Task: estimate the r2SCAN meta-GGA result for interstitial Si in amorphous Ta$_{50}$N$_{32}$O$_{18}$ (inserted into the largest voids, then relaxed, average over sites) (remark: a learned potential made the glass).
Answer: Bader charge of Si (at rest) 1.24 e, Bader volume of Si (at rest) 10.6 Å³, magnetic moment of Si (at rest) 0.0 μB and distance from Si to its nearest atom (at rest) 1.82 Å

Task: estimate the harmonic transition-state theory on optB88-vdW//rev-vdW-DF2 result for SiF* + H* → HF* + Si* on the mixed nickel–silicon-terminated (111) surface of NiSi (remark: the same calculation in rev-vdW-DF2 missed its lab check on barriers).
Answer: log10 of the forward rate constant in s⁻¹ (200 °C, per site at unit coverages) -10.4, log10 of the forward rate constant in s⁻¹ (300 °C, per site at unit coverages) -6.3, log10 of the forward rate constant in s⁻¹ (400 °C, per site at unit coverages) -3.5 and log10 of the backward rate constant in s⁻¹ (300 °C, per site at unit coverages) 8.2

Q: What does r²SCAN+rVV10 give for the etch step (*O)3SiF + CH2F2(g) → (*O)2SiF2 + *OCH2F (CH2F2 breaking the Si-O back bond) on amorphous SiO$_{2}$ surface with a coverage of 4.1 OH/nm² (Si site, starting coordination 1 F (1.58 Å) + 3 O (1.60, 1.61, 1.63 Å), rupture of the 1.63 Å bond, lateral cell area 1.45 nm²) (remark: one patch of a glass that a learned potential made; one site of one small amorphous model; the reference surface relaxed to a lower form; the surface is metastable, as it has a lower form; charges from the smooth valence density)?
A: The total Bader charge of the atoms that came from the gas (at the transition state) is -0.08 e and the total Bader charge of the atoms that came from the gas (with the products adsorbed) is -0.23 e.

Q: What does r²SCAN+rVV10 give for one Mo atom on free-standing pristine monolayer MoS$_{2}$ in the 1H phase, under 2% biaxial tension (saddle-point geometry for through-sheet diffusion)?
A: The distance from the sheet's mid-plane is 0.31 Å, the Bader charge of Mo is 1.08 e, the Hirshfeld moment of Mo is 0.06 μB, the net spin moment is 2 μB, the shortest Mo-S distance is 2.39 Å and the shortest Mo-Mo distance is 2.41 Å.

Q: What does ωB97M-V/SMD//B3LYP-D4 give for water attack on cluster-modeled GaP (Ga(OH)$_{2}$(H$_{2}$O)-PH$_{2}$) with Ga-P bond rupture in aqueous solution (neat H₂O, hydrolytic route, 6 added explicit H₂O) (remark: this method missed its lab check; the metal has fewer neighbors than in many solids, so may react far more easily than its film; the metal may hold too few waters; ωB97M-V's barriers on metals are below measured ones)?
A: The gas-phase electronic part of the Gibbs energy barrier at 25 °C is 89.6 kJ/mol, the continuum solvation part of the Gibbs energy barrier at 25 °C is -6.5 kJ/mol, the zero-point part of the Gibbs energy barrier at 25 °C is -15.7 kJ/mol, the thermal enthalpy part of the Gibbs energy barrier at 25 °C is -0.3 kJ/mol and the entropic (-TΔS) part of the Gibbs energy barrier at 25 °C is 0.6 kJ/mol.

Task: estimate the r2SCAN meta-GGA result for a Zn atom (neighbours O at 1.88, 1.90 and 2.02 Å; H at 1.73 Å; nearest metal Zn at 2.71 Å; 1.73 Å from the defect) at interstitial H (charge 0; as H on metal; nearest metals Zn at 1.7 Å, Zn at 1.7 Å, Ga at 3.1 Å, Ga at 3.2 Å and Zn at 3.4 Å) in amorphous InGaZnO$_{4}$ (a-InGaZnO$_{4}$) (remark: a learned potential made the glass; the structure isn't a minimum in HSE06; this form is never the stable one in HSE06).
Answer: net s spin on the atom (in its PAW sphere) -0.007 electrons, net p spin on the atom (in its PAW sphere) 0.011 electrons and net d spin on the atom (in its PAW sphere) 0.056 electrons

Task: estimate the a collision-limit estimate on ωB97M-V//PBE0-D3(BJ) result for the gas-phase reaction [Sc(OiPr)3]2 → 2 Sc(OiPr)3 (remark: not checked against measurements).
Answer: log10 of an upper bound on the high-pressure rate constant in s⁻¹ (200 °C) -8.5, log10 of an upper bound on the high-pressure rate constant in s⁻¹ (300 °C) -3.0 and log10 of an upper bound on the high-pressure rate constant in s⁻¹ (400 °C) 0.9

Q: What does PBE0-D3(BJ)//ωB97X-D3(BJ) give for the gas-phase dissociative ionization e⁻ + ZnEt(SiMe3) → ZnEt⁺ + SiMe3 + 2 e⁻ (remark: not checked against measurements)?
A: The thermochemical threshold energy at 0 K is 9.70 eV.

Task: estimate the r2SCAN meta-GGA result for a vacancy of Ga in wurtzite GaN (space group P63mc) (net spin 1 μB at charge -2 and 0 μB at charge -3) (remark: such energies were too low in their lab check).
Answer: vertical emission energy if radiative (electron capture at charge -2) 0.13 eV, vertical photoionization energy (electron release from charge -3) 0.94 eV, vertical emission energy if radiative (hole capture at charge -3) 1.42 eV and vertical photoionization energy (hole release from charge -2) 2.23 eV

Q: What does r2SCAN meta-GGA give for a Cu interstitial defect in B-tantalum pentoxide (space group C2/c, monoclinic) (remark: the spin is unsure; a lower state may be missing)?
A: The unpaired electrons (charge +3) is 2, the unpaired electrons (charge +2) is 1, the unpaired electrons (charge +1) is 0.0, the local moment on the Cu atom (charge +3, in its PAW sphere) is 0.93 μB and the local moment on the Cu atom (charge +2, in its PAW sphere) is 0.65 μB.

Task: estimate the r²SCAN+rVV10 result for pseudomorphic Rh/Al(100) (1-ML overlayer).
Answer: work function 4.67 eV, shortest distance from the first layer to substrate Al 2.44 Å, magnitude of the top layer's Hirshfeld spin moment per atom 0.00 μB and top layer's d-band centre relative to the Fermi level -1.56 eV

Q: What does r²SCAN+rVV10 give for wurtzite AlN with hafnium substituted on 6.25% of cation sites and a compensating cation-vacancy concentration of 2.08% of cation sites ((0001) epitaxial film, 0% biaxial strain, alloy modeled by one Al$_{44}$Hf$_{3}$N$_{48}$ SQS) (remark: not checked against measurements)?
A: The lattice constant a is 3.138 Å and the lattice constant c is 4.995 Å.